First-principles data

We ran MACE-MPA-0 (machine-learned potential) on La₄YAl₃O₁₂ (P-1) and found that its G_H is 83.62 GPa, its isotropic Young's modulus in the Voigt–Reuss–Hill (VRH) scheme is 213.4 GPa, its highest Γ-point phonon frequency of the simulation cell is 703.3 cm-1, its alloy formation enthalpy from the Pnma parent compounds LaYO₃ and LaAlO₃ is 66.01 meV atom⁻¹, its Poisson's ratio (Hill) is 0.276 and its longitudinal wave velocity of the polycrystalline aggregate is 6.605 km/s. When Pt₄CuSn (C2/m) is calculated with MACE-MPA-0 (machine-learned potential), the G_H is 41.42 GPa, the isotropic Young's modulus in the Voigt–Reuss–Hill (VRH) scheme is 115.9 GPa, the Poisson's ratio (Hill) is 0.399, the longitudinal wave velocity of the polycrystalline aggregate is 3.841 km/s, the transverse acoustic velocity v_T in polycrystalline form is 1.573 km/s and the Θ_D (elastic) is 210.8 K. We ran DFT (PBEsol) on Hg₂Ge₂PAs₃ (C2) and found that its G_H is 30.65 GPa, its isotropic Young's modulus in the Voigt–Reuss–Hill (VRH) scheme is 79.30 GPa and its Poisson's ratio (Hill) is 0.294. We ran DFT (r2SCAN) on LaBiPbSnO₆ (R3) and found that its G_H is 28.24 GPa, its isotropic Young's modulus in the Voigt–Reuss–Hill (VRH) scheme is 76.24 GPa, its single-crystal elastic constant C11 is 189.0 GPa, its single-crystal elastic constant C12 is 130.9 GPa, its single-crystal elastic constant C13 is 53.62 GPa and its single-crystal elastic constant C33 is 68.83 GPa. We ran hybrid DFT (HSE06) on FrYS₂ (R-3m) and found that its G_H is 26.43 GPa, its isotropic Young's modulus in the Voigt–Reuss–Hill (VRH) scheme is 65.96 GPa, its single-crystal elastic constant C11 is 82.60 GPa, its single-crystal elastic constant C12 is 23.27 GPa, its single-crystal elastic constant C13 is 23.02 GPa and its single-crystal elastic constant C33 is 88.57 GPa. When CuAlSTe (Cc) is calculated with hybrid DFT (HSE06), the G_H is 30.40 GPa, the isotropic Young's modulus in the Voigt–Reuss–Hill (VRH) scheme is 79.36 GPa, the Poisson's ratio (Hill) is 0.305, the longitudinal wave velocity of the polycrystalline aggregate is 4.865 km/s, the transverse acoustic velocity v_T in polycrystalline form is 2.577 km/s and the Θ_D (elastic) is 302.9 K. When CoPt2Ni3 (P-3m1) is calculated with SevenNet-0 (machine-learned potential), the G_H is 68.64 GPa, the isotropic Young's modulus in the Voigt–Reuss–Hill (VRH) scheme is 189.1 GPa, the single-crystal elastic constant C11 is 429.5 GPa, the single-crystal elastic constant C12 is 268.3 GPa, the single-crystal elastic constant C13 is 146.1 GPa and the single-crystal elastic constant C33 is 377.6 GPa. In the lab, SiO2 (amorphous) shows a shear modulus of 32 GPa (293 K) and a transverse speed of sound of 3.78 km/s (290 K). In the lab, SiO2 (amorphous, fused quartz) shows a Young's modulus of 70 GPa. In the lab, SiO2 (amorphous, vitreous) shows a Poisson's ratio of 0.17 (298 K). In the lab, SiO2 (quartz) shows a Debye temperature of 567 K (298 K, from elastic constants, from room-temperature elastic data). In the lab, SiO2 (quartz, P3121) shows a longitudinal speed of sound of 6.05 km/s. When SiO2 (C2/m) is calculated with SevenNet-0 (machine-learned potential), the G_H is 130.3 GPa, the isotropic Young's modulus in the Voigt–Reuss–Hill (VRH) scheme is 327.0 GPa, the Poisson's ratio (Hill) is 0.255, the longitudinal wave velocity of the polycrystalline aggregate is 10.07 km/s, the transverse acoustic velocity v_T in polycrystalline form is 5.779 km/s and the Θ_D (elastic) is 935.6 K. When LiTaCoAl (F-43m) is calculated with PET-OMat-S+D3(BJ) (machine-learned potential), the G_H is 105.1 GPa, the isotropic Young's modulus in the Voigt–Reuss–Hill (VRH) scheme is 259.6 GPa, the Poisson's ratio (Hill) is 0.235, the longitudinal wave velocity of the polycrystalline aggregate is 5.812 km/s, the transverse acoustic velocity v_T in polycrystalline form is 3.422 km/s and the Θ_D (elastic) is 484.4 K. We ran hybrid DFT (HSE06) on CsRbBr₂F₂ (Cmcm) and found that its G_H is 6.53 GPa, its isotropic Young's modulus in the Voigt–Reuss–Hill (VRH) scheme is 17.44 GPa, its alloy formation enthalpy from the I4/mmm parent compounds RbBrF and CsBrF is 6.123 meV atom⁻¹, its Poisson's ratio (Hill) is 0.335, its longitudinal wave velocity of the polycrystalline aggregate is 2.609 km/s and its transverse acoustic velocity v_T in polycrystalline form is 1.301 km/s. We ran SevenNet-l3i5 (machine-learned potential) on Ta₂Co₂AlSb (I-42d) and found that its G_H is 46.13 GPa, its isotropic Young's modulus in the Voigt–Reuss–Hill (VRH) scheme is 125.6 GPa, its single-crystal elastic constant C11 is 234.7 GPa, its single-crystal elastic constant C12 is 108.4 GPa, its single-crystal elastic constant C13 is 110.4 GPa and its single-crystal elastic constant C33 is 234.2 GPa. We ran PET-OMat-S (machine-learned potential) on Ir4Pt4Cu3Ni3 (P1) and found that its G_H is 92.27 GPa, its isotropic Young's modulus in the Voigt–Reuss–Hill (VRH) scheme is 243.3 GPa, its highest Γ-point phonon frequency of the simulation cell is 242.8 cm-1, its alloy formation enthalpy from the C2/m parent compounds Ir₂Pt₂Cu₃ and Ir₂Pt₂Ni₃ is 5.159 meV atom⁻¹, its Poisson's ratio (Hill) is 0.319 and its longitudinal wave velocity of the polycrystalline aggregate is 4.555 km/s.